DFT results

Within r2SCAN, PbSrSO6 in P312 (remark: without LO-TO splitting) is found to have a maximum zone-center phonon frequency (no LO-TO splitting) of 713 cm-1. Within PBEsol, Hf3SiO8 in Immm (remark: without LO-TO splitting) is found to have a maximum zone-center phonon frequency (no LO-TO splitting) of 831 cm-1. TiHfCSb in P63mc was studied in PBEsol (remark: without LO-TO splitting), where its maximum zone-center phonon frequency (no LO-TO splitting) equals 590 cm-1. Within r2SCAN, Pb2TeCl2 in P-3m1 (remark: without LO-TO splitting) is found to have a maximum zone-center phonon frequency (no LO-TO splitting) of 169 cm-1. Within SevenNet-0+D3(BJ) (machine-learned potential), Nb2SrPb3O9 in P-3m1 (remark: without LO-TO splitting) is found to have a maximum zone-center phonon frequency (no LO-TO splitting) of 814 cm-1. In3CdBa in I-4m2 (-1% [100] uniaxial strain) was studied in PBEsol (remark: without LO-TO splitting), where its maximum zone-center phonon frequency (no LO-TO splitting) equals 164 cm-1. Within r2SCAN, Cu2CdPbS2Se2 in C2 (+2.4% shear strain between [010] and [100]) (remark: without LO-TO splitting) is found to have a maximum zone-center phonon frequency (no LO-TO splitting) of 280 cm-1. Within SevenNet-l3i5 (machine-learned potential), GeSe2 in I4/mcm (remark: without LO-TO splitting) is found to have a maximum zone-center phonon frequency (no LO-TO splitting) of 263 cm-1. IrScSi3 in I4mm was studied in PET-OMat-S (machine-learned potential) (remark: without LO-TO splitting), where its maximum zone-center phonon frequency (no LO-TO splitting) equals 448 cm-1. Within PBEsol, SrPb3Te4 in Cmmm (remark: without LO-TO splitting) is found to have a maximum zone-center phonon frequency (no LO-TO splitting) of 125 cm-1. RuTa5 in C2/m was studied in HSE06 (remark: without LO-TO splitting), where its maximum zone-center phonon frequency (no LO-TO splitting) equals 211 cm-1. CuNb2CS2 in P3m1 (at p = 2.5 GPa) was studied in r2SCAN (remark: without LO-TO splitting), where its maximum zone-center phonon frequency (no LO-TO splitting) equals 627 cm-1. Within HSE06, Sr2STe in P4/mmm (remark: without LO-TO splitting) is found to have a maximum zone-center phonon frequency (no LO-TO splitting) of 167 cm-1. AlNiCoMn in F-43m was studied in PBEsol (remark: without LO-TO splitting), where its maximum zone-center phonon frequency (no LO-TO splitting) equals 340 cm-1. Zn2CdMg in I4/mmm (constrained to the MgAuZn2 lattice) was studied in r2SCAN (remark: without LO-TO splitting), where its maximum zone-center phonon frequency (no LO-TO splitting) equals 278 cm-1. BiHgSrNa in F-43m was studied in LDA (remark: without LO-TO splitting), where its maximum zone-center phonon frequency (no LO-TO splitting) equals 143 cm-1. Mn6N in P-31m was studied in r2SCAN (remark: without LO-TO splitting), where its maximum zone-center phonon frequency (no LO-TO splitting) equals 668 cm-1. tetragonal MoGe2 was studied in LDA (remark: without LO-TO splitting), where its maximum zone-center phonon frequency (no LO-TO splitting) equals 269 cm-1. Within HSE06, Ga2In3P4As in Imm2 ((001) in-plane biaxial strain of -0.5%) (remark: without LO-TO splitting) is found to have a maximum zone-center phonon frequency (no LO-TO splitting) of 359 cm-1. YAg5Ba2Se5S in Cm was studied in SevenNet-0 (machine-learned potential) (remark: without LO-TO splitting), where its maximum zone-center phonon frequency (no LO-TO splitting) equals 209 cm-1. Rh4Ti in I4/mmm was studied in HSE06 (remark: without LO-TO splitting), where its maximum zone-center phonon frequency (no LO-TO splitting) equals 258 cm-1. Within HSE06, Li3GdAs2 in P-3m1 (remark: without LO-TO splitting) is found to have a maximum zone-center phonon frequency (no LO-TO splitting) of 441 cm-1. Within PET-MAD-S 1.6 (machine-learned potential), CaZrO3 in Pm-3m (on the lattice of CaGeO3) (remark: without LO-TO splitting) is found to have a maximum zone-center phonon frequency (no LO-TO splitting) of 1059 cm-1. NbRhCu4 in F-43m was studied in PBEsol (remark: without LO-TO splitting), where its maximum zone-center phonon frequency (no LO-TO splitting) equals 396 cm-1. InAuBa in P-6m2 was studied in PET-MAD-S 1.6 (machine-learned potential) (remark: without LO-TO splitting), where its maximum zone-center phonon frequency (no LO-TO splitting) equals 130 cm-1. Within PBEsol, TaNb3As2P2 in Cm (remark: without LO-TO splitting) is found to have a maximum zone-center phonon frequency (no LO-TO splitting) of 397 cm-1. Within PET-MAD-S 1.6 (machine-learned potential), Hf3MgC in Pm-3m (remark: without LO-TO splitting) is found to have a maximum zone-center phonon frequency (no LO-TO splitting) of 533 cm-1. AlPd2 in I4/mmm (on the lattice of AlAu2) was studied in HISS (remark: without LO-TO splitting), where its maximum zone-center phonon frequency (no LO-TO splitting) equals 192 cm-1. CdSnAs2 in P-4m2 (-1.2% biaxial strain in the (001) plane) was studied in PBEsol (remark: without LO-TO splitting), where its maximum zone-center phonon frequency (no LO-TO splitting) equals 225 cm-1. Within SevenNet-l3i5+D3(BJ) (machine-learned potential), Ne in Pm-3n (remark: without LO-TO splitting) is found to have a maximum zone-center phonon frequency (no LO-TO splitting) of 132 cm-1. Within PET-OMat-S (machine-learned potential), AlGa2Pd2 in P-3m1 (remark: without LO-TO splitting) is found to have a maximum zone-center phonon frequency (no LO-TO splitting) of 282 cm-1. Within PBEsol, Pb2Ge3C in Cm (remark: without LO-TO splitting) is found to have a maximum zone-center phonon frequency (no LO-TO splitting) of 598 cm-1.